Calculated properties

compound, space group, system, theory, remark, result
In₂Ba₂Sb₃, "C2/m, monoclinic", -, r2SCAN meta-GGA, -, volume 36 Å³/atom
In₄C₃, "I4̄3d, cubic", -, r2SCAN+rVV10, -, magnetic moment 0.0 μB/atom
GaSb24As7S48, Cm, -, r2SCAN+rVV10, -, formation energy -0.3 eV/atom
Cu₁₇Sc₂, "R3̄m, rhombohedral", (213̄1) surface, r2SCAN meta-GGA, -, surface energy 1.6 J/m2
ordered AgIn₀.₅Al₀.₅Se₂, "I4̄, tetragonal", -, r2SCAN meta-GGA, -, shear modulus 15 GPa; Young's modulus 42 GPa
CdSiAsP, I212121, -, HSE06 hybrid DFT, -, theoretical least direct gap 1.83 eV; theoretical band gap with spin-orbit coupling 1.80 eV
Ga₄Co₄Ho₃, "Immm, orthorhombic", (110) surface, r2SCAN meta-GGA, -, surface energy 1.2 J/m2
SnPt₅Mn, "P4/mmm, tetragonal", -, r2SCAN meta-GGA, -, density 16.19 g/cm³; energy above competing phases 34 meV/atom; cohesive energy 5.44 eV/atom; states at Fermi level 0.51 per eV per atom
Zr₄CN₃, "R3̄m, rhombohedral", dilute Sb impurity, r2SCAN meta-GGA, -, heat of solution of Sb 4.17 eV; heat of solution of Sb at saturation 4.17 eV; change of volume by one atom of Sb 5.2 Å³
ordered CaHf₀.₁₂₅Ti₀.₈₇₅O₃, "I4/m, tetragonal", (110) surface, r2SCAN meta-GGA, -, surface energy 1.2 J/m2
Zn₅Au, "P6̄2m, hexagonal", -, r2SCAN meta-GGA, -, volume 15 Å³/atom
Al₉NiCa, "P6₃/mmc, hexagonal", -, r2SCAN meta-GGA, -, density 2.93 g/cm³; energy above competing phases 2 meV/atom; cohesive energy 3.80 eV/atom; states at Fermi level 0.29 per eV per atom
Zr2Cu2Si3, Cmcm, (010) surface, r2SCAN meta-GGA, -, surface energy 1.1 J/m2
stannite CdCu₂GeSe₄, "I4̄2m, tetragonal", -, r2SCAN meta-GGA, -, shear modulus 25 GPa; Young's modulus 66 GPa
Cd2ZnO3, Imm2, -, r2SCAN meta-GGA, -, density 6.40 g/cm³; energy above competing phases 77 meV/atom; cohesive energy 3.33 eV/atom
Cu₃BiTe₃, "R3̄, rhombohedral", -, r2SCAN+rVV10, -, magnetic moment 0.0 μB/atom
Sn₂HfF₈, "C2/m, monoclinic", -, r2SCAN+rVV10, -, density 5.15 g/cm³; energy above competing phases 45 meV/atom; cohesive energy 5.05 eV/atom
ordered CdTe₀.₅Se₀.₂₅S₀.₂₅, "I4̄, tetragonal", (103) surface, r2SCAN+rVV10, -, surface energy 0.6 J/m2
ScRa₅O₆, "C2/m, monoclinic", (111) surface, r2SCAN meta-GGA, perhaps lowered by a distortion, surface energy 0.2 J/m2
CrFeSr₂AsO₃, "P4/nmm, tetragonal", "V_{O} (q = 0), μ_O at the O-rich limit", r2SCAN meta-GGA, -, formation energy 5.1 eV
ScP₅, "P2₁/m, monoclinic", "(100) surface, against: InP", "HSE06, as a correction to r2SCAN+rVV10", -, ionisation energy by HSE06 5.47 eV; electron affinity by HSE06 4.77 eV
V₃MgO₇, "Pnma, orthorhombic", -, r2SCAN+U, -, formation energy -2.6 eV/atom
BiLa₅Te₄, "I4/mmm, tetragonal", -, r2SCAN+rVV10, -, volume 34 Å³/atom
InMg₂SbN₄, "Pmn2₁, orthorhombic", Alᵢ, r2SCAN meta-GGA, -, volume that one added Al atom takes up 20.9 Å³; change of the cell's net moment with one Al atom added 0.00 μB
beta-MoMgO₄, "C2/m, monoclinic", -, r2SCAN meta-GGA, -, elongation of the equilibrium shape 1.668; flatness of the equilibrium shape 1.03; share of the equilibrium shape on its main form of face 74 %; mean surface energy of the equilibrium shape 0.37 J/m²; formation energy of a 5 nm particle -2.459 eV per atom; sphericity of the equilibrium shape 0.79
ordered Bi₂Sn₀.₂₅Ge₁.₇₅Se₅, "P3m1, trigonal", -, DFT-LDA, -, density 7.25 g/cm³; energy above competing phases 11 meV/atom; states at Fermi level 0.00 per eV per atom
Al₂GaTi, "I4/mmm, tetragonal", (112) surface, r2SCAN meta-GGA, -, adsorption energy of H by r2SCAN -0.46 eV; adsorption energy of OH by r2SCAN -1.379 eV; adsorption energy of H less that of OH by r2SCAN 0.92 eV
LiCa4B3N6, Im-3m, (321) surface, r2SCAN meta-GGA, may be polar, surface energy 1.4 J/m2
AlPtSr₂, "R3m, rhombohedral", (0001) surface, r2SCAN+rVV10, -, surface energy 0.3 J/m2
LuIn7Al24P32, P-43m, -, r2SCANh, -, theoretical band gap 2.5 eV
AlCu₄Y, "Cmmm, orthorhombic", -, r2SCAN meta-GGA, -, bulk modulus 118 GPa
InLa₃O₆, "Cmc2₁, orthorhombic", -, r2SCAN+rVV10, -, mean surface energy of the equilibrium shape 1.105 J/m²